Simulation summary

Q: What does HISS give for the nitrogen vacancy with an added sulfur atom near the interface of Si3N4 deposited on the polar faces of GaN (depth 1.2 Å in a-Si3N4 from interface 1 with the Ga face (0001) of GaN) (remark: one site in one model; not checked against measurements)?
A: The passivation reaction energy (negative if exothermic) exchanging atoms with orthorhombic S8 (Fermi level at mid-gap of GaN) is -3.00 eV and the passivation reaction energy (negative if exothermic) from H2S, releasing H2 (Fermi level at mid-gap of GaN) is -2.50 eV.

Q: What does r²SCAN give for an O vacancy with added S near the interface of SiO2 on Si(001) (model 2) (0.8 Å into the Si from interface 1) (remark: one site in one model; not checked against measurements)?
A: The passivation reaction energy (negative if exothermic) exchanging atoms with orthorhombic S8 (Fermi level at mid-gap of Si) is -1.23 eV and the passivation reaction energy (negative if exothermic) from H2S, releasing H2 (Fermi level at mid-gap of Si) is -0.95 eV.